First-principles data

Within PET-OMAD-S (machine-learned potential), 2H-SiC (initially wurtzite) is found to have an energy per atom referenced to form 1 in space group P63mc of 4.66 meV atom⁻¹.